Simulation summary

Ta3Ba2KO10 (P4/mmm) was studied in r²SCAN, where its electron mass (in the ab plane) equals 0.30 m_e. Within r²SCAN, Pt5FeMn2 (Cmmm) is found to have a field gradient Vzz (Mn) of -0.51 ×10²¹ V/m², a field gradient's asymmetry (Mn) of 0.33, a quadrupole coupling size (Mn) of 4.04 MHz, a highest NQR line (Mn) of 1.19 MHz, a field gradient Vzz (Fe) of 3.14 ×10²¹ V/m² and a field gradient's asymmetry (Fe) of 0.25. C16H13N3O4S2 (P-1) was studied in r2SCAN+rVV10, where its nearest neighbours (C–H) equals 1.08 Å, its nearest neighbours (C–N) equals 1.30 Å, its nearest neighbours (C–C) equals 1.38 Å and its nearest neighbours (O–S) equals 1.44 Å. Sn2Zn2NaK3 (Pm) was studied in r²SCAN, where its mean Bader basin volume (K) equals 25.0 Å³, its mean Bader basin volume (Na) equals 13.7 Å³, its mean Bader basin volume (Zn) equals 31.7 Å³ and its mean Bader basin volume (Sn) equals 57.1 Å³. Within r²SCAN, Sr3Al2NpO9 (P-3m1) is found to have a hole mass (in the ab plane) of 1.6 m_e and a hole mass (along c) of 4.0 m_e. InSbTe2 (R3m) was studied in r2SCAN+rVV10, where its absorption of a small sphere in water (400 to 700 nm) equals 8.4 μm²/μm³ and its absorption of a small sphere in water (700 to 1350 nm) equals 1.7 μm²/μm³. ScYLi2Te4 (P2/m) was studied in r2SCAN shifted to the HSE06 gap + spin-orbit coupling, where its refractive index at long wavelengths equals 2.87, its electronic permittivity equals 8.23, its refractive index at 589 nm equals 3.56, its birefringence at long wavelengths equals 0.194, its birefringence at 589 nm equals 0.562 and its onset of direct absorption at 1 per μm equals 1.88 eV. C6H4BrN3O4 (P21/c) was studied in r2SCAN+rVV10, where its electrons per atom (filled shells, N 2p) equals 2.5, its band centre from the valence band top (filled shells, N 2p) equals -7.08 eV, its electrons per atom (filled shells, Br 4p) equals 5.0 and its band centre from the valence band top (filled shells, Br 4p) equals -2.55 eV. ZnCr2SnO6 (R3) was studied in r2SCAN+U, where its elastic constant (C11) equals 358 GPa, its elastic constant (C12) equals 164 GPa, its elastic constant (C13) equals 137 GPa, its elastic constant (C33) equals 285 GPa, its elastic constant (C44) equals 99.0 GPa and its elastic constant (C14) equals 1.6 GPa. InAgKBr6 (P312) was studied in r2SCAN+rVV10, where its volume equals 32.5 Å³ per atom. NpAgKBr6 (P-31c) was studied in r2SCAN+rVV10, where its net moment equals 0.33 μB per atom. Within r²SCAN, Al2NiV (P4/mmm) is found to have a mean Bader basin volume (V) of 14.0 Å³, a mean Bader basin volume (Ni) of 18.6 Å³ and a mean Bader basin volume (Al) of 10.0 Å³.